Formula, System, Theory, Remark, Bader atomic charge q(Ru) in the electronic ground state [e], Bader charge of Ru with the core hole (hole charge included) [e]
"H-covered Ru(0001) (θ = 1 ML, fcc sites)", "surface Ru atom (bonded to 2 H and 9 Ru, and to Br of the adsorbate; level with the adsorbate-free surface's top heavy atom; one of 3 alike) beside adsorbed atomic Br, areal coverage of 0.99 per square nanometer", r²SCAN on r²SCAN+rVV10 geometries, a bond of the surface opens, 0.19, -0.12